Task: estimate the DFT (PBEsol) result for PdAlSi [F-43m].
Answer: magnetic moment 0.00 μB per atom

Task: estimate the r²SCAN+rVV10 result for CsRb2H2(BH4) [P3m1].
Answer: formation energy -0.38 eV per atom

Task: estimate the DFT (r2SCAN) result for YSbP4 [P21/m].
Answer: volume 22.6 Å³ per atom

Task: estimate the PBEsol, harmonic result for BaSmCu2O5 [P4/mmm].
Answer: lowest optical phonon at Γ (negative if imaginary) by PBEsol 82 cm⁻¹, highest phonon at Γ without the LO shift by PBEsol 513 cm⁻¹, lowest phonon among the waves that double the cell (negative if imaginary) by PBEsol 53 cm⁻¹, most imaginary phonon (negative, or 0 if there is none) by PBEsol 0 cm⁻¹, top of the phonon spectrum by PBEsol 529 cm⁻¹ and mean phonon frequency by PBEsol 268 cm⁻¹

Task: estimate the DFT (r2SCAN) result for LaBiI2F [P-3m1].
Answer: volume 34.4 Å³ per atom

Task: estimate the DFT (r2SCAN) result for PbTaS2 [P63/mmc].
Answer: formation energy -1.01 eV per atom

Task: estimate the DFT (r2SCAN) result for Ta2MoTc [Fm-3m].
Answer: resistivity at 300 K of a square wire 8 nm wide in r2SCAN 15.6 μΩ cm

Task: estimate the r²SCAN+rVV10 result for In2GeS2 [R-3m].
Answer: density 4.73 g/cm³ and cohesive energy 3.65 eV/atom

Q: What does r²SCAN+rVV10 give for NbSeS3 [P1]?
A: The electron effective mass is 0.57 electron masses.

Q: What does DFT (r2SCAN) give for LuSbO4 [P2/c]?
A: The formation energy is -2.58 eV per atom.

Task: estimate the r²SCAN+rVV10 result for KSn2Br5 [I4/mcm].
Answer: calculated Kane energy of the transition across the least direct gap 0.00 eV

Task: estimate the r²SCAN+D4 result for Zr3Te4 [P2/m].
Answer: volume 27.7 Å³ per atom

Task: estimate the the Bethe-Salpeter equation (on r²SCAN's bands) result for Ba3GeSeS4 [R3m].
Answer: binding energy of the lowest singlet exciton by the Bethe-Salpeter equation 0.314 eV and height of the lowest singlet exciton above the lowest triplet 140.6 meV

Q: What does r²SCAN, for the best-conducting or the mean polarisation give for CaLuC4 [I4_1/amd]?
A: The photon energy at which transitions between bands give an ε2 of 1 for the best-conducting or the mean polarisation is 0.54 eV and the energy of the lowest plasmon for the best-conducting or the mean polarisation is 2.24 eV.

Q: What does DFT (r2SCAN) give for Ba2Mg2WSb2O12 [P312]?
A: The formation energy is -2.44 eV per atom.

Task: estimate the DFT (r2SCAN) result for LaMgSiB3 [P4/mmm].
Answer: volume 14.8 Å³ per atom

Task: estimate the DFT (r2SCAN) result for PbZnF6 [R-3].
Answer: formation energy -2.29 eV per atom

Task: estimate the DFT (r2SCAN) result for Ta4GeP [P4/mcc].
Answer: formation energy -0.52 eV per atom

Task: estimate the hybrid DFT (HSE06) result for Na3Ba3Bi2Sb [P-62m].
Answer: calculated least direct gap 1.17 eV

Q: What does r²SCAN+rVV10 give for Y3CuO6 [C2/m]?
A: The volume is 13.6 Å³ per atom.

Q: What does DFT (r2SCAN) give for CuIn [P6/mmm]?
A: The density is 8.07 g/cm³, the energy above competing phases is -1 meV/atom, the cohesive energy is 3.21 eV/atom and the states at Fermi level is 0.32 per eV per atom.

Q: What does DFT (r2SCAN) give for NbOCl3·H2O [P1]?
A: The calculated band gap is 3.20 eV.

Task: estimate the DFT (r2SCAN) result for Pd2PbBi2 [I4/mmm].
Answer: calculated band gap 0.00 eV

Task: estimate the DFT (r2SCAN) result for KCdTl [Imma].
Answer: formation energy -0.11 eV per atom